Q: What does r2SCAN+U shifted to the HSE06 gap give for Cr2CsO8Th (space group P-1)?
A: The n (λ = 589 nm, E at 38° to c) is 2.00, the RI at 589 nm (vibration direction 21° from a) is 2.17 and the index of refraction at 19° to the b-axis for a wavelength of 589 nm is 2.34.

Q: What does r2SCAN+rVV10 shifted to the HSE06 gap give for GeK2NpSe4 (space group P2/m)?
A: The refractive index at 589 nm for light polarized nearly perpendicular to the ab plane is 2.55, the real part of the refractive index for E ∥ b at 589 nm is 2.92 and the RI at 589 nm (vibration direction 5° from a) is 3.38.

Task: estimate the r2SCAN+rVV10 shifted to the HSE06 gap result for K2NpS4Sc (space group P2/m).
Answer: refractive index along c* at a wavelength of 589 nm 2.21, real part of the refractive index for E ∥ b at 589 nm 3.06 and index of refraction for a-polarized light (589 nm) 3.23

Task: estimate the r2SCAN+rVV10 shifted to the HSE06 gap result for K2NaTaTe4 (space group I-42m).
Answer: ordinary refractive index at 589 nm 3.03 and refractive index for 589 nm light polarised parallel to the c-axis 3.10

Q: What does r2SCAN+rVV10 shifted to the HSE06 gap give for C7H7LiO4 (space group P21/c)?
A: The real part of the refractive index for E ∥ b at 589 nm is 1.67, the RI at 589 nm (vibration direction 36° from a) is 1.71 and the n (λ = 589 nm, E at 16° to c) is 1.87.

Task: estimate the r2SCAN+rVV10 shifted to the HSE06 gap result for Br8In3Tl (space group C2/m).
Answer: real part of the refractive index for E ∥ b at 589 nm 1.98, RI at 589 nm (vibration direction 17° from a) 2.03 and n (λ = 589 nm, E at 17° to c) 2.06

Q: What does r2SCAN+rVV10 shifted to the HSE06 gap give for C14H14N8NiO2 (space group P21/c)?
A: The n (λ = 589 nm, E at 33° to c) is 1.62, the RI at 589 nm (vibration direction 29° from a) is 2.01 and the real part of the refractive index for E ∥ b at 589 nm is 2.13.

Q: What does r2SCAN shifted to the HSE06 gap give for KLiPuS3 (space group Cmcm)?
A: The index of refraction for a-polarized light (589 nm) is 3.48, the real part of the refractive index for E ∥ b at 589 nm is 2.24 and the refractive index for 589 nm light polarised parallel to the c-axis is 3.30.

Task: estimate the r2SCAN+U shifted to the HSE06 gap result for BeMoF5 (space group C2/c).
Answer: real part of the refractive index for E ∥ b at 589 nm 1.51, n (λ = 589 nm, E at 30° to c) 1.51 and RI at 589 nm (vibration direction 59° from a) 1.55

Q: What does r2SCAN shifted to the HSE06 gap with spin–orbit coupling give for Cs2O12ThU3 (space group R-3m)?
A: The ordinary refractive index at 589 nm is 1.99 and the refractive index for 589 nm light polarised parallel to the c-axis is 1.98.

Task: estimate the r2SCAN shifted to the HSE06 gap result for MgO9Sb2Sr3 (space group P-3m1).
Answer: ordinary refractive index at 589 nm 1.91 and refractive index for 589 nm light polarised parallel to the c-axis 1.92

Q: What does r2SCAN shifted to the HSE06 gap give for Ru3Sb2Zr2 (space group R3m)?
A: The ordinary refractive index at 589 nm is 5.52 and the refractive index for 589 nm light polarised parallel to the c-axis is 5.50.

Task: estimate the r2SCAN+rVV10 shifted to the HSE06 gap result for o-P2Si (space group Pnma).
Answer: index of refraction for a-polarized light (589 nm) 3.31, real part of the refractive index for E ∥ b at 589 nm 3.43 and refractive index for 589 nm light polarised parallel to the c-axis 3.14

Task: estimate the r2SCAN+rVV10 shifted to the HSE06 gap result for Cs2Mn3S4 (space group Ibam).
Answer: index of refraction for a-polarized light (589 nm) 2.25, real part of the refractive index for E ∥ b at 589 nm 2.24 and refractive index for 589 nm light polarised parallel to the c-axis 2.13

Task: estimate the r2SCAN+U+rVV10 shifted to the HSE06 gap result for Br8Co2Cs3Tl (space group P-3m1).
Answer: ordinary refractive index at 589 nm 1.81 and refractive index for 589 nm light polarised parallel to the c-axis 1.88

Q: What does r2SCAN+rVV10 shifted to the HSE06 gap give for ErICl2 (space group C2/m)?
A: The n (λ = 589 nm, E at 38° to c) is 1.85, the RI at 589 nm (vibration direction 49° from a) is 1.95 and the real part of the refractive index for E ∥ b at 589 nm is 1.96.

Q: What does r2SCAN+rVV10 shifted to the HSE06 gap give for FrS2Sc (space group R-3m)?
A: The ordinary refractive index at 589 nm is 2.56 and the refractive index for 589 nm light polarised parallel to the c-axis is 2.46.

Q: What does r2SCAN shifted to the HSE06 gap give for Ga2H8NaRb (space group R-3)?
A: The ordinary refractive index at 589 nm is 1.66 and the refractive index for 589 nm light polarised parallel to the c-axis is 1.65.

Task: estimate the r2SCAN shifted to the HSE06 gap result for Cm(OH)2Cl (space group P21/m).
Answer: refractive index at 589 nm for light polarized almost perpendicular to the bc plane 1.83, index of refraction at 3° to the b-axis for a wavelength of 589 nm 1.85 and n (λ = 589 nm, E at 4° to c) 1.86

Q: What does r2SCAN+U shifted to the HSE06 gap give for CsFe(CO3)2 (space group R-3)?
A: The ordinary refractive index at 589 nm is 1.86 and the refractive index for 589 nm light polarised parallel to the c-axis is 1.63.

Q: What does r2SCAN shifted to the HSE06 gap give for Li2CN2 (space group I4/mmm)?
A: The ordinary refractive index at 589 nm is 1.50 and the refractive index for 589 nm light polarised parallel to the c-axis is 2.07.

Task: estimate the r2SCAN+rVV10 shifted to the HSE06 gap result for GaN5O14 (space group I-4).
Answer: ordinary refractive index at 589 nm 1.70 and refractive index for 589 nm light polarised parallel to the c-axis 1.66

Q: What does r2SCAN+rVV10 shifted to the HSE06 gap give for RbOH·3H2O (space group P21/c)?
A: The real part of the refractive index for E ∥ b at 589 nm is 1.48, the RI at 589 nm (vibration direction 12° from a) is 1.48 and the n (λ = 589 nm, E at 46° to c) is 1.50.

Q: What does r2SCAN+rVV10 shifted to the HSE06 gap give for Na3Pb2PaSe6 (space group C2/m)?
A: The refractive index along c* at a wavelength of 589 nm is 2.63, the real part of the refractive index for E ∥ b at 589 nm is 2.97 and the index of refraction for a-polarized light (589 nm) is 2.98.